First-principles data

freestanding (100)-oriented HfO2 thin film 6 cation layers thick, cut from the ferroelectric orthorhombic Pca2_1 phase, polar axis c, with 1 × (O replaced by NH) on each face per 25 Å² cell
functional: r2SCAN on r2SCAN+rVV10 geometries
remark: not checked against measurements
E_surf (mean of both faces, relative to the crystal and free NH3 and H2O at 0 K): 2.4 J/m^2
energy above the monoclinic bulk (space group P21/c), with NH3 and H2O referenced to the free molecules at 0 K: 684.9 meV per cation
energy of the parent bulk crystal relative to the bulk monoclinic (P21/c) phase: 61.7 meV per cation
ΔE per O → NH substitution vs. the bare slab (NH3 in, H2O out, negative if favorable): 1.056 eV

a free-standing (101) film of 5 cation layers cut from tetragonal (P42/nmc) Hf0.5Zr0.5O2, indexed on a 3.6 × 3.6 × 5.2 Å cell, Hf and Zr in alternate planes, with 2 × (O replaced by 2 F) on each face per 45 Å² cell
functional: one-shot HSE06 on r2SCAN+rVV10 orbitals and geometries
remark: not checked against measurements
E_surf (mean of both faces, relative to the crystal and free HF and H2O at 0 K): -0.3 J/m^2
energy above the monoclinic bulk (space group P21/c), with HF and H2O referenced to the free molecules at 0 K: 39.2 meV per cation
energy of the parent bulk crystal relative to the bulk monoclinic (P21/c) phase: 125.9 meV per cation
E(products) − E(reactants) per O replaced by 2 F when the clean slab reacts with HF and liberates H2O: -2.094 eV
ionization energy shift with respect to the bare film (referenced to the bulk band edge, average of both faces): 1.53 eV

unsupported 7-cation-layer ZrO2 (010) slab cleaved from the monoclinic P21/c phase, bare
functional: HSE06 on r2SCAN+rVV10 geometries
remark: not checked against measurements
E_surf (mean of both faces): 1.3 J/m^2
E_rel (reference: bulk monoclinic P21/c): 317.7 meV per cation
magnitude of the vacuum potential step across the slab: 0.00 eV

ruthenium (space group P63/mmc, No. 194), (30-32) surface plane, unreconstructed, terrace ending in a close pair of planes, vicinal to (10-11), second lowest-energy edge termination in PBEsol, whose least coordinated atom is Ru with 6 neighbours
functional: r2SCAN+rVV10 on rescaled PBEsol geometries
remark: not checked against measurements; run without spin, though a magnetic state lies lower
E_surf: 3.8 J/m^2

freestanding (110)-oriented film of rocksalt ZnO (Fm-3m, 12 cation layers thick), bare
functional: r2SCAN on r2SCAN+rVV10 geometries
remark: not checked against measurements
E_surf (mean of both faces): 1.8 J/m^2
excess energy over wurtzite bulk (P63mc): 437.7 meV per cation
energy of the crystal that it was cut from relative to the bulk wurtzite (P63mc) phase: 203.3 meV per cation
magnitude of the vacuum potential step across the slab: 0.00 eV

Co (space group P63/mmc), (01-14) surface, unreconstructed, vicinal to (0001)
functional: LDA on rescaled PBEsol geometries
remark: not checked against measurements
E_surf: 3.2 J/m^2
observed: Co (phase not stated): mean surface energy 2.282 J/m² (high temperature, printed temperature unit doubtful)

zirconium disilicide (space group Cmcm, No. 63), (110) surface plane, outer planes as cut: Si/Si/Si/Zr at depths of 0.0/0.4/1.1/1.6 Å, axes: 3.7 × 14.8 × 3.7 Å
functional: r2SCAN+rVV10//rev-vdW-DF2
remark: not checked against measurements
E_surf (at mid-range chemical potentials): 1.9 J/m^2

WAl5 (space group P6322), (10-11) surface, outer planes as cut: Al/Al/Al/Al at depths of 0.0/0.3/0.7/1.0 Å
functional: RPBE//rev-vdW-DF2
remark: not checked against measurements
E_surf (at mid-range chemical potentials): 1.4 J/m^2

free-standing α-Al2O3(01-12) slab (corundum, R-3c) with 14 cation layers, indexed on a 4.8 × 4.8 × 13.0 Å cell, bare
functional: r2SCAN+rVV10
remark: not checked against measurements
E_surf (mean of both faces): 2.2 J/m^2
energy relative to the bulk α (corundum, R-3c) phase: 237.0 meV per cation
magnitude of the vacuum potential step across the slab: 0.00 eV

free-standing (110) film of 5 cation layers cut from zinc blende (F-43m) AlN, indexed on a 4.4 × 4.4 × 4.4 Å cell, bare
functional: r2SCAN on r2SCAN+rVV10 geometries
remark: not checked against measurements
E_surf (mean of both faces): 2.6 J/m^2
excess energy over wurtzite bulk (P63mc): 906.6 meV per cation
energy of the crystal that it was cut from relative to the bulk wurtzite (P63mc) phase: 48.1 meV per cation
magnitude of the vacuum potential step across the slab: 0.00 eV

PtSi (space group Pnma), (111) surface, outer planes as cut: Pt/Pt/Si/Pt at depths of 0.0/0.3/1.1/1.4 Å, axes: 5.7 × 3.6 × 6.0 Å
functional: r2SCAN+rVV10//rev-vdW-DF2
remark: not checked against measurements
E_surf (at mid-range chemical potentials): 1.7 J/m^2

a free-standing (100) film of 6 cation layers cut from rutile (P42/mnm) SnO2, 2×1 cell, with 2 HF taken up on each face per 30 Å² cell
functional: PBEsol on r2SCAN+rVV10 geometries
remark: not checked against measurements
E_surf (mean of both faces, relative to the crystal and free HF at 0 K): -0.6 J/m^2
total energy referenced to the bulk P42/mnm rutile phase and isolated HF molecules (T = 0 K): -175.4 meV per cation
energy of adsorption on the initially bare film, per HF (negative when energetically favoured): -1.728 eV

a free-standing (110) film of 10 cation layers cut from rock salt (Fm-3m) MgO, at -2% biaxial strain, bare
functional: HSE06 on r2SCAN+rVV10 geometries
remark: not checked against measurements
E_surf (mean of both faces, relative to the equally strained crystal): 2.4 J/m^2
energy relative to the bulk rock salt (Fm-3m) phase without strain: 388.9 meV per cation
energy of the equally strained crystal that it was cut from relative to the bulk rock salt (Fm-3m) phase without strain: 25.3 meV per cation
magnitude of the vacuum potential step across the slab: 0.00 eV

6-cation-layer brookite TiO2(001) slab in vacuum, indexed on a 9.2 × 5.4 × 5.1 Å cell, with 2 × (O replaced by NH) on each face per 50 Å² cell
functional: r2SCAN+rVV10
remark: not checked against measurements
E_surf (mean of both faces, relative to the crystal and free NH3 and H2O at 0 K): 2.0 J/m^2
ΔE per O → NH substitution vs. the bare slab (NH3 in, H2O out, negative if favorable): 0.913 eV

free-standing (110) film of 8 cation layers cut from zinc blende (F-43m) GaN, indexed on a 4.5 × 4.5 × 4.5 Å cell, bare
functional: one-shot HSE06 on r2SCAN+rVV10 orbitals and geometries
remark: not checked against measurements
E_surf (mean of both faces): 1.9 J/m^2
excess energy over wurtzite bulk (P63mc): 450.8 meV per cation
energy of the crystal that it was cut from relative to the bulk wurtzite (P63mc) phase: 17.9 meV per cation

self-standing CeO2(111) film of 6 cationic layers derived from the bulk Fm-3m fluorite structure, bare
functional: r2SCAN on r2SCAN+rVV10 geometries
remark: not checked against measurements
E_surf (mean of both faces): 0.8 J/m^2
energy relative to the bulk cubic (fluorite, Fm-3m) phase: 223.6 meV per cation
magnitude of the vacuum potential step across the slab: 0.00 eV